Calculated properties

Crystal	Case	Theory	d$_{TS}$(C–H) of the bond cleaved in the reaction [Å]	Lower limit of the transition-state imaginary frequency [cm-1]
pristine Cu(111)	reaction EtOH → C2H5O* + H* (by C-H scission; EtOH = ethanol), 0.88 nm² cell	r²SCAN+rVV10	1.99	319
bare Mo(110)	reaction SiMe(NMe2)3 → C7H20N3Si* + H* (by C-H scission; SiMe(NMe2)3 = tris(dimethylamino)(methyl)silane), 1.12 nm² cell	r²SCAN+rVV10	1.40	997
pristine Ru(0001)	reaction AcOH → C2H3O2* + H* (by C-H scission; AcOH = acetic acid), 1.01 nm² cell	r²SCAN+rVV10	1.41	768